BaSrZrS$_{4}$ (P2$_{1}$/m, #11) was studied in DFT-r2SCAN, where its ρ$_{calc}$ equals 3.565 g/cm³, its ⟨d$_{NN}$⟩ equals 2.585 Å, its unit cell dimension a equals 7.164 Å, its unit-cell edge length b equals 7.014 Å, its c equals 8.655 Å and its lattice angle β of the conventional cell equals 107.8 deg.
Ti$_{2}$SnS$_{3}$Se$_{3}$ (P3m1, #156) was studied in r2SCAN+D3(BJ), where its frequency of the lowest Γ-point optical mode (negative values denote imaginary frequencies) equals 23.28 cm^-1.
In$_{2}$Al$_{2}$NSb$_{3}$ (P3m1, #156) was studied in DFT-HSE06, where its second-order elastic constant C$_{33}$ equals 119.7 GPa, its second-order elastic constant C$_{44}$ equals 23.12 GPa, its ν (Hill average) equals 0.345, its Vickers hardness H$_{V}$ from an empirical formula equals 3.018 GPa, its polycrystalline longitudinal elastic wave velocity v$_{l}$ equals 4.067 km/s and its transverse elastic wave velocity in the polycrystal equals 1.978 km/s.
GaAl$_{2}$PSb$_{2}$ (P3m1, #156) (+1.2% (0001) biaxial strain) was studied in MS-B86bl, where its V/N equals 27 Å³ per atom.